We ran r2SCAN+D3(BJ)-ATM on the neutral Ag vacancy (VAg) in monoclinic AgBaBiS3 [P2_1/m, #11] (24-site supercell, all Δμ = 0 relative to the elemental phases) and found that its defect formation enthalpy ΔHf is 0.89 eV.